{"compound": "gas-phase dissociative electron attachment e⁻ + Ta(NtBu)(NMe2)2 → Ta(NtBu)(NMe2) + NMe2⁻", "method": "r2SCAN-D4//ωB97X-D3(BJ)", "remark": "not checked against measurements", "thermodynamic threshold energy at 0 K [eV]": 3.53}
{"compound": "reaction Ir(EtCp)(CO)2* + H* → Ir(CO)2* + EtCpH* on Ir(111)", "system": "EtCpH: 1-ethylcyclopentadiene", "method": "RPBE//rev-vdW-DF2", "remark": "this method puts whole depositions too far uphill", "ΔrE for separately adsorbed species [eV]": -0.16}
{"compound": "H-terminated Si0.5Ge0.5(100)-(2×1) (one H per dimer atom)", "system": "reaction Ge-H* + Ge2H6 → Ge-GeH3* + GeH4, cell footprint 1.22 nm², gas pressure set to 10 Pa", "method": "transition-state theory on r2SCAN+rVV10", "remark": "this method missed its lab check on sticking probabilities; one random arrangement of the alloy; with estimated vibrations", "log10 of the forward prefactor in s⁻¹ at 250 °C, with the adsorbed state as the initial state": 12.4, "log10 of the rate constant from the adsorbed state in s⁻¹ at 250 °C": -8.8}
{"compound": "TMIn on the bare NiAl(110) surface", "system": "coverage 1.08 per nm², reacted: split into InC2H6 (on Al and Ni) and CH3 (on Al and Ni), 1 In-C bond opened", "method": "r2SCAN+rVV10", "minimum In-Al distance between adsorbate In and surface Al [Å]": 3.02, "minimum In-Ni distance between adsorbate In and surface Ni [Å]": 2.71, "minimum C-Ni distance between adsorbate C and surface Ni [Å]": 2.24, "minimum C-Al distance between adsorbate C and surface Al [Å]": 2.16}